[r2SCAN meta-GGA] Li-Ta-Ir-Al compound LiTaIrAl in #216, neutral missing iridium atom, 32-atom supercell, referenced to the pure elements: defect formation energy = 6.6 eV
[r2SCAN+D3(BJ)] Zn7CdSe2Te6 in #25, neutral missing zinc atom (site 2 of 5), 32-atom supercell, referenced to the pure elements: defect formation energy = 2.5 eV
[HSE06 hybrid DFT] Zn5HgS3Se3 in #25, neutral mercury antisite on the sulfur site (site 3 of 3), 24-atom supercell, referenced to the pure elements (remark: doubtful: it includes the strain energy of another functional's geometry): defect formation energy = 3.1 eV
[r2SCAN meta-GGA] Pt5Se9Te in P3m1, neutral Se-on-Pt antisite (site 3 of 5), 60-atom cell, from the pure elements (remark: doubtful: it includes the strain energy of another functional's geometry): defect formation energy = 2.1 eV
[r2SCAN meta-GGA] Y-Au-Zn compound Y2AuZn in #123, neutral missing gold atom, 32-atom supercell, referenced to the pure elements: defect formation energy = 2.3 eV
[N12] Mg2Cd2SeTe3 in R3m, neutral Te vacancy (site 3 of 3), 32-atom cell, from the pure elements (remark: doubtful: it includes the strain energy of another functional's geometry): defect formation energy = 2.7 eV
[HSE06 hybrid DFT] barium copper gallium germanide (Ba2CuGa3Ge4) in #115, neutral germanium interstitial, 30-atom supercell, referenced to the pure elements (remark: doubtful: it includes the strain energy of another functional's geometry): defect formation energy = 1.9 eV
[HSE06 hybrid DFT] sodium barium tantalum oxide (NaBa3Ta2O9) in #164, neutral missing oxygen atom (next to 1 Ta), 45-atom supercell, referenced to the pure elements (remark: doubtful: it includes the strain energy of another functional's geometry): defect formation energy = -2.7 eV
[vdW-DF3-opt2] Sc-Rh-Ag compound Sc3Rh2Ag in #123, neutral missing rhodium atom, 24-atom supercell, referenced to the pure elements (remark: doubtful: it includes the strain energy of another functional's geometry): defect formation energy = 2.6 eV
[HSE06 hybrid DFT] hafnium zirconium molybdenum nitride (HfZr2MoN4) in #156, neutral zirconium antisite on the hafnium site, 32-atom supercell, referenced to the pure elements (remark: doubtful: it includes the strain energy of another functional's geometry): defect formation energy = -0.2 eV
[r2SCAN meta-GGA] Zr-Au-Ag compound ZrAu6Ag in #12, neutral missing silver atom, 32-atom supercell, referenced to the pure elements: defect formation energy = 0.8 eV
[r2SCAN+SOC] GeSiCSn in #6, neutral missing tin atom (site 1 of 2), 32-atom supercell, referenced to the pure elements (remark: doubtful: it includes the strain energy of another functional's geometry): defect formation energy = 0.1 eV
[HSE06 hybrid DFT] Mg-La-Pt-Ag compound Mg4La2PtAg in #38, neutral missing lanthanum atom (next to 3 Ag and 10 Mg), 32-atom supercell, referenced to the pure elements (remark: doubtful: it includes the strain energy of another functional's geometry): defect formation energy = 2.0 eV
[GGA-PBEsol] strontium palladium antimonide (Sr3Pd4Sb4) in #71, neutral palladium interstitial, 33-atom supercell, referenced to the pure elements: defect formation energy = 0.0 eV
[HSE06 hybrid DFT] Y-Al-Sn compound YAlSn2 in #123, neutral yttrium antisite on the aluminum site, 32-atom supercell, referenced to the pure elements (remark: doubtful: it includes the strain energy of another functional's geometry): defect formation energy = -1.1 eV
[r2SCAN meta-GGA] Ga3Al2As4Sb in Cm, neutral Ga vacancy (site 3 of 3), 30-atom cell, from the pure elements: defect formation energy = 2.9 eV
[PET-OMat-S (machine-learned potential)] V-Ni-Au compound V2NiAu in #123, neutral missing vanadium atom, 32-atom supercell, referenced to the pure elements: defect formation energy = 1.6 eV
[PET-OMat-S (machine-learned potential)] Zr-Co-Au compound ZrCo4Au in #216, neutral missing zirconium atom, 24-atom supercell, referenced to the pure elements: defect formation energy = 4.3 eV
[HSE06 hybrid DFT] Ti-Ta-Ru compound TiTaRu6 in #123, neutral missing tantalum atom, 32-atom supercell, referenced to the pure elements (remark: doubtful: it includes the strain energy of another functional's geometry): defect formation energy = 4.4 eV
[r2SCAN+SOC] In4NP2As in #25, neutral hydrogen interstitial, 32-atom supercell, referenced to the pure elements (remark: doubtful: it includes the strain energy of another functional's geometry): defect formation energy = 0.5 eV
[HSE06 hybrid DFT] zirconium nickel arsenide (ZrNi5As) in #123, neutral missing nickel atom (12-fold site), 28-atom supercell, referenced to the pure elements (remark: doubtful: it includes the strain energy of another functional's geometry): defect formation energy = 1.5 eV
[PET-OMat-S (machine-learned potential)] Cd3Pb4S5Te2 in #1, neutral missing lead atom (site 2 of 4), 28-atom supercell, referenced to the pure elements: defect formation energy = 1.6 eV
[GGA-PBEsol] Sc-Pt-Ag-Cu compound Sc4Pt2AgCu in #166, neutral silver antisite on the copper site, 32-atom supercell, referenced to the pure elements: defect formation energy = 0.0 eV
[r2SCAN meta-GGA] indium aluminum phosphide (In7AlP8) in #42, neutral oxygen interstitial, 32-atom supercell, referenced to the pure elements: defect formation energy = -2.2 eV
[r2SCAN+D3(BJ)-ATM] Sc4O in Pm-3m, neutral O interstitial, 35-atom cell, O-rich (remark: doubtful: it includes the strain energy of another functional's geometry): defect formation energy = -6.7 eV
[PET-OMat-S (machine-learned potential)] Ba-Rh compound Ba2Rh in #164, neutral hydrogen interstitial, 27-atom cell, Ba-rich growth conditions: defect formation energy = -0.6 eV
[GGA-PBEsol] Hg4MgSeTe4 in #44, neutral missing mercury atom (site 4 of 4), 30-atom supercell, referenced to the pure elements: defect formation energy = 1.8 eV
[MACE-MPA-0+D3(BJ) (machine-learned potential)] In4Ga3Sb7 in R3, neutral Sb interstitial, 28-atom cell, from the pure elements: defect formation energy = 2.2 eV
[DFT-LDA] Zr-Nb-Pt compound Zr2NbPt9 in #123, neutral niobium antisite on the zirconium site, 24-atom supercell, referenced to the pure elements (remark: doubtful: it includes the strain energy of another functional's geometry): defect formation energy = 2.3 eV
[r2SCAN meta-GGA] tantalum niobium molybdenum silicide (TaNb2Mo2Si10) in #69, neutral tantalum antisite on the niobium site, 45-atom supercell, referenced to the pure elements: defect formation energy = 0.2 eV
[r2SCAN meta-GGA] Hf-Ni-Al compound Hf2NiAl3 in #166, neutral missing nickel atom, 24-atom supercell, referenced to the pure elements: defect formation energy = 2.8 eV
[HSE06 hybrid DFT] Ba2Pt6SnGe in C2/m, neutral Pt vacancy (site 1 of 2), 30-atom cell, from the pure elements (remark: doubtful: it includes the strain energy of another functional's geometry): defect formation energy = 0.9 eV